compound & space group & case & method & remark & result \\
\hline
gaseous Zn(CH2Ph)Cl & - & name: (benzyl)chlorozinc & binary-encounter-Bethe (BEB) theory on G0W0 levels//ωB97X-D3(BJ) & not checked against measurements & total electron-impact ionization cross section Q$_{ion}$(10 eV) 0.398 Å²; total electron-impact ionization cross section Q$_{ion}$(12 eV) 1.33 Å²; total electron-impact ionization cross section Q$_{ion}$(15 eV) 4.00 Å²; total electron-impact ionization cross section Q$_{ion}$(20 eV) 8.88 Å²; total electron-impact ionization cross section Q$_{ion}$(30 eV) 15.9 Å²; total electron-impact ionization cross section Q$_{ion}$(50 eV) 21.7 Å² \\
amorphous InGaZnO$_{4}$ & - & hydroxyl's O at interstitial H (charge +1) & r2SCAN with a full core hole & such values missed their lab check; a learned potential made the glass; some sites aren't minima in HSE06; some sites include a lasting rearrangement of the glass & change in centroid energy of an atom's O K-edge absorption on introducing the defect, average of 66 sites 0.87 eV; shift of the intensity-weighted mean energy of the oxygen K-edge absorption from the same atom's defect-free value, minimum over 66 sites 0.40 eV; first-moment (centroid) shift ΔE of the O K-edge absorption versus the same atom in the defect-free host, highest of 66 sites 1.43 eV; variability (1 SD) of the shift in the intensity-weighted mean energy of the O K-edge absorption across 66 sites 0.19 eV \\
beta-Si$_{3}$N$_{4}$ & - & hafnium-magnesium pair (Hf$_{Si}$–Mg$_{Si}$), charge -2, atom: Mg with 4 N at 1.92 to 1.98 Å, part of the defect & r²SCAN & - & Mg Bader charge q (ground state) 1.60 e \\
fluorinated ZnO(10-10) surface of wurtzite, 11.9 F per nm² & - & surface O atom (bonded to 2 Zn, and to Si of the adsorbate; 1.3 Å below the adsorbate-free surface's top heavy atom) beside reacted SiCl4 (split into Cl3Si (on O) and Cl (on Zn)), areal coverage of 0.75 per square nanometer & r2SCAN+rVV10 & the surface is metastable, as it has a lower form; other products may be lower & shortest O–Zn bond length 1.98 Å; maximum O–Zn bond length 1.99 Å; surface–adsorbate O–Si bond length 1.61 Å \\
rutile TiO2 & P42/mnm & Os on Ti's site, charge +1, spin 3/2, about D2h symmetry, nucleus: Ti with 6 O at 1.91 to 2.01 Å, 3.6 Å from the atom with the most spin, mean of 4 alike & HSE06 & - & Voronoi spin population of the atom 0.010 electrons; p-orbital spin population in the atom's PAW sphere 0.001 electrons; d contribution to the site's PAW-sphere spin magnetisation 0.009 electrons \\
gaseous IrH3 & - & name: iridium trihydride & binary-encounter-Bethe (BEB) theory on G0W0 levels//ωB97X-D3(BJ) & not checked against measurements & rate coefficient for ionization by electron impact (Maxwell–Boltzmann distribution, k_BT_e = 2 eV) 5.3e-16 m³/s; rate coefficient for ionization by electron impact (Maxwell–Boltzmann distribution, k_BT_e = 3 eV) 3.5e-15 m³/s; rate coefficient for ionization by electron impact (Maxwell–Boltzmann distribution, k_BT_e = 5 eV) 1.9e-14 m³/s; rate coefficient for ionization by electron impact (Maxwell–Boltzmann distribution, k_BT_e = 10 eV) 8e-14 m³/s \\
gaseous Ir(PF3)3 & - & name: tris(trifluorophosphine)iridium & binary-encounter-Bethe (BEB) theory on G0W0 levels//ωB97X-D3(BJ) & not checked against measurements & maximum total EI cross section 24.2 Å²; peak position of the electron-impact ionization cross section 99 eV \\
hydrogen-occupied oxygen vacancy (one H) in amorphous SnO$_{2}$ & - & mean over 4 sampled sites with 3 Sn nearby & HSE06 & a learned potential made the glass; not checked against measurements; in r2SCAN it would probably ionise first at some sites & minimum single-hop migration barrier of H among metal sites, q = +1 1.22 eV \\
splitting of the silicon model compound Si(OH)$_{3}$-SiH$_{2}$F at the Si-Si bond by the OH⁻ anion in water & - & associative pathway, 3 additional explicit waters, etchant concentration 1 mol/L & r2SCAN-D4/SMD//B3LYP-D4 & this method missed its lab check & Gibbs free energy of activation ΔG‡ at 25 °C for the greatest climb from the reactants or any previously reached minimum 52.3 kJ/mol; base-10 logarithm of the per-bond Eyring rate in s⁻¹ at 25 °C and an etchant concentration of 1 mol L⁻¹ 3.6 \\
transition state of the gas-phase abstraction Ru(cod)(CO)3 + NH2 → Ru(cyclo[CH2CH2CHCHCH2CHCHCH])(CO)3 + NH3 & - & doublet path; cod: 1,5-cyclooctadiene & ωB97X-D3(BJ) & - & bond-breaking C···H distance 1.25 Å; bond order (Mayer) of the C–H bond undergoing cleavage 0.61; forming N–H bond length 1.39 Å; Mayer bond index for the forming N-H bond 0.43 \\
splitting of the silicon model compound SiF$_{3}$-SiH$_{2}$F at the Si-Si bond by the OH⁻ anion in water & - & 3 additional explicit water molecules, 1 M etchant, associative pathway, not the lowest path found & DLPNO-CCSD(T)/CBS//B3LYP-D4 plus ωB97M-V/SMD solvation & this method missed its lab check; rough, as a constrained structure stands in for a saddle & Gibbs free energy of activation ΔG‡ at 25 °C for the greatest climb from the reactants or any previously reached minimum 78.2 kJ/mol \\
4H-SiC & No. 186 & aluminum-carbon pair (Al$_{Si}$–C$_{i}$), 4H polytype, charge +3, Cs symmetry, local vibrational mode: the highest of 7 found about its light atoms, an asymmetric C-C-C stretch & r²SCAN & further local modes may be missing & ν$_{harm}$ 1688 cm^-1; harmonic frequency with ¹³C substituted for ¹²C at the defect C atom 1645 cm^-1; ω$_{harm}$ (¹²C → ¹³C at one C 1.32 Å from defect C) 1673 cm^-1 \\
P at the Σ7 (321)[-111] symmetric tilt grain boundary in fcc Ir & - & substituting for Ir, 3.62 solute atoms per nm² & PBEsol + Landauer transport & the same calculation in r2SCAN missed its lab check on pure metals' clean boundaries; the solute changed the boundary's structure; may not be converged & segregation-induced change in GB specific resistance 0.049 fΩ m²; specific resistance 0.772 fΩ m²; average probability of electron reflection 60.9 %; area-normalised Landauer conductance, G/A 0.7883 ×10¹⁵ S/m² \\
bilayer of MoSiGeN4 (N-Si-N-Mo-N-Ge-N from the bottom) on MoSi2N4 sliding from AbBcBbA BcCaCcB to AbBcBbA CaAbAaC stacking & - & sites labeled bottom to top, uppercase for anions and lowercase for cations, strained to the same lattice parameter & r2SCAN+rVV10 & not checked against measurements & in-plane lattice parameter a 2.915 Å; biaxial strain ε applied to the MoSi$_{2}$N$_{4}$ layer 0.85 %; biaxial strain of the MoSiGeN4 (N-Si-N-Mo-N-Ge-N from the bottom) layer -0.91 %; absolute value of the vacuum potential step across an isolated MoSiGeN$_{4}$ layer held at this lattice 0.579 V; electrostatic potential step change (top − bottom, in vacuum) -286.5 mV; switchable 2D sheet polarization (half the size of the change in dipole per area normal to the plane) 1.268 pC/m \\
diamond-cubic Ge & Fd-3m & Pd on Ge's site, at the measured lattice, charge -2, atom: Ge with 1 Pd at 2.38 Å and 3 Ge at 2.43 to 2.46 Å, 2.4 Å from the defect & HSE06 ΔSCF on r2SCAN geometries & such values missed their lab check; the ground state's spin is unsure; one k-point can split like atoms by about 0.3 eV & Ge 2p binding energy shift with respect to the pristine bulk -1.08 eV \\
Ag segregated to the coincidence interface between Cu(111) and W(110) & - & 1 solute per 1.11 nm², 10:8 surface unit cell match, twist angle 5.3°, W strain -0.3% and -2.3% & PBEsol & not checked against measurements; an idealized interface, with no sites tried inside the W & energy change on moving the solute from a substitutional site in bulk Cu to the most stable segregation site -0.07 eV \\
Mo & No. 229 & W-F pair (W on Mo's site and F off-centre on a vacant Mo site), 108-site cell, d$_{pair}$ = 2.35 Å, site-to-site distance 2.73 Å, 1 host neighbor in common, CN(F–Mo) = 4 & r²SCAN & - & minimum F-Mo distance 2.19 Å; offset Δr(F) from the lattice site 1.03 Å \\
0.9 O atoms nm⁻² on initially bare CoSi$_{2}$(111) ending in a Si-Co-Si trilayer & - & reaction O(g) → O(surface), 1.10 nm² surface cell & rev-vdW-DF2//r2SCAN+rVV10 & not checked against measurements & mean ΔE$_{rxn}$ from zero up to this coverage -5.67 eV \\
WN & No. 221 & migration of the iron interstitial & PBEsol on r2SCAN geometries & not checked against measurements; a lower path may be missing & migration energy for three-dimensional diffusion 6.72 eV; solution energy at the highest saddle point, relative to bulk Fe 7.11 eV \\
Si(110) slab with H atoms on the remaining surface sites & - & band of the symmetric Ge-H stretch of GeH3 bonded to Si (mixed with the symmetric Ge-H stretch of GeH3 bonded to Ge; one mode per cell) at the reacting site after the step Ge2H6(g) → GeH3* + GeH3* (at two bonded surface atoms (bare Si and bare Ge)), cell area 1.3 nm² & PBEsol & not checked against measurements; the product may have lower forms; rough, from few k-points & infrared intensity per cell, sum of the two in-plane polarizations 26 km/mol \\
baddeleyite-type HfO$_{2}$ & - & tin-tantalum pair (Sn$_{Hf}$–Ta$_{Hf}$), charge -1, atom: Sn with 7 O at 2.12 to 2.58 Å, part of the defect & PBEsol ΔSCF on r2SCAN geometries & such values missed their lab check, which had only other elements & Sn 3d XPS chemical shift vs. Sn on the Hf site (q = 0) -1.93 eV \\
isolated neutral Lu–Re diatomic system & - & lowest potential curve found, separated-atom asymptote set to zero & scalar-relativistic Hartree-Fock & not checked against measurements; lacks spin-orbit coupling, which matters here & interaction energy ΔE$_{int}$ at 1.1 Å 159.8 eV; interaction energy ΔE$_{int}$ at 1.2 Å 99.34 eV; interaction energy ΔE$_{int}$ at 1.3 Å 62.60 eV; interaction energy ΔE$_{int}$ at 1.4 Å 39.92 eV; interaction energy ΔE$_{int}$ at 1.5 Å 25.96 eV; interaction energy ΔE$_{int}$ at 1.6 Å 16.95 eV \\
the reaction HI* → H* + I* on Ru(0001) precovered with 6.9 CH3 per nm² & - & 1.02 nm² cell & r2SCAN+rVV10//rev-vdW-DF2 & the same calculation in rev-vdW-DF2 missed its lab check on clean surfaces' barriers; the saddle has no imaginary mode on a rigid slab; the clean surface's value is doubtful; the saddle is mainly another motion than the bond's breaking; it binds differently on the clean surface & difference in gas-referenced transition-state energy between the covered and clean surfaces (covered − clean) 0.86 eV \\
solid Ru(C20H28) (C20H28 has SMILES CC(C)(C)C([c-]1cccc1)C([c-]1cccc1)C(C)(C)C) & - & molecular crystal, space group P21212, 2 formula units per primitive cell, an ordered model of a disordered crystal & r2SCAN+rVV10//rev-vdW-DF2 & the same calculation in rev-vdW-DF2 missed its lab check on differences between like compounds & energy of sublimation in the static-lattice approximation 128.1 kJ/mol; latent heat of sublimation at 298 K 123.7 kJ/mol \\
reactant complex of the gas-phase ligand exchange Ni(tmeda)Cl2 + Al(C2H5)3 → Ni(tmeda)(C2H5)Cl + Al(C2H5)2Cl & - & triplet; tmeda: tetramethylethylenediamine & PW6B95-D3(BJ)//ωB97X-D3(BJ) & not checked against measurements & H$_{rel}$ (298 K, separated reactants as zero) -101.6 kJ/mol \\
monoclinic ZrO$_{2}$ & No. 14 & arsenic at the oxygen position (As$_{O}$), O site with 3 Zr ligands, mean bond length 2.09 Å, net spin moment 1 μB when the charge is +6 and 0 μB when it is +5, metastable geometry at charge +6 & r²SCAN & it has rearranged away from the named sites; one charge is never the lowest (negative U); an unsure charge correction; one charge would lose its carrier to a band; the host also self-traps holes; from an extrapolated curve; such barriers missed their lab check, and real ones can be far lower & Marcus-theory energy barrier to hole capture, initial charge +5 0.68 eV \\
wurtzite GaN & P63mc & Li on Ga's site next to a vacancy of N, charge 0, spin 1/2, about Cs symmetry, nucleus: Ga with 4 N at 1.93 to 1.98 Å, 6.21 Å from the atom with the most spin & r2SCAN on HSE06 geometries & this charge is never the stable one & ⁶⁹Ga quadrupole coupling constant 9.38 MHz; Voronoi spin population of the atom 0.003 electrons \\
amorphous Ga-Zn oxide (Ga:Zn = 1:1) & - & O atom (of a hydroxyl; neighbours Ga at 1.83 Å (which has 4 O), Ga at 2.04 Å (5 O); H at 0.968 Å; 0.97 Å from the defect) at an O vacancy holding two H (charge +2; as one H on metal and a hydroxyl; the missing O was bonded to 2 Ga and 1 Zn; nearest metals Ga at 1.7 Å, Ga at 1.9 Å, Zn at 2.3 Å, Zn at 2.7 Å and Ga at 3.4 Å) & r²SCAN & not checked against measurements; a learned potential made the glass; without the cell's charged background, about 0.2 eV higher per unit of positive charge; with the core hole its sign may differ & initial-state ΔBE(O 1s) vs. the O mean in the defect-free film 1.12 eV; initial-state O 1s core-level shift (CLS) from the same atom's binding energy in the pristine structure 1.84 eV \\
gas-phase dissociative ionization e⁻ + CrO2H(NMe2) → Cr(O)H(NMe2)⁺ + O + 2 e⁻ & - & - & B2GP-PLYP-D3(BJ)//ωB97X-D3(BJ) & not checked against measurements; the double hybrid and the other functionals disagree & thermodynamic threshold (T = 0 K) 15.65 eV \\
sinoite (Si$_{2}$N$_{2}$O) & - & cobalt at the silicon position (Co$_{Si}$), charge +1, spin 3, about C1 symmetry, nucleus: Si with 1 O at 1.61 Å and 3 N at 1.71 to 1.76 Å, 3.22 Å from the atom with the most spin, mean of 2 alike & r2SCAN on HSE06 geometries & - & Voronoi spin population of the atom 0.006 electrons \\
WC & No. 187 & WC-type crystal, [-12-10] shear loading on (10-11), cell otherwise free to relax & r²SCAN & - & shear stress based on instantaneous area at a shear strain γ of 1.4% 3.83 GPa; shear stress based on instantaneous area at a shear strain γ of 3.5% 9.56 GPa; shear stress based on instantaneous area at a shear strain γ of 7% 18.6 GPa; shear stress based on instantaneous area at a shear strain γ of 10.5% 26.7 GPa; shear stress based on instantaneous area at a shear strain γ of 14% 33.3 GPa; shear stress based on instantaneous area at a shear strain γ of 17.5% 37.2 GPa \\
Zn2SnO4 (P4122) with Ta on 12.5% of the Sn sites (1.5×10²¹ cm⁻³) & - & periodic array of neutral dopants, at the undoped r2SCAN lattice, no spin-orbit coupling & LAK on r2SCAN geometries & not checked against measurements & number of conduction-band electrons per donor 1 \\